Simulation summary

According to r2SCAN meta-GGA, an O vacancy with 2 H atoms added near the interface between orthorhombic Hf0.5Zr0.5O2(100) and amorphous SiO2 (d_int = 5.7 Å (in a-SiO2, from interface #1)) (remark: one site in one model; a metastable level in HSE06; the same calculation in HSE06 missed its lab check) has a transition level above valence band of orthorhombic Hf0.5Zr0.5O2 (+1/0) of 0.32 eV.

According to r2SCAN meta-GGA, interstitial-type H defect near the interface of an orthorhombic Hf0.5Zr0.5O2(100) layer on non-crystalline Al2O3 (3.6 Å inside a-Al2O3 from interface 1, coordinated by 1 O (q = +1) or 2 Al (q = -1)) (remark: one site in one model; a metastable level in HSE06; the same calculation in HSE06 missed its lab check) has a transition level above valence band of orthorhombic Hf0.5Zr0.5O2 (0/-1) of 1.74 eV.